Calculated properties

Experiment gives Ar (solid) a band gap of 14.2 eV (between occupied and unoccupied single-particle bands). HSE06+D3 gives bcc Ar (Im-3m) a theoretical E_g of 10.19 eV.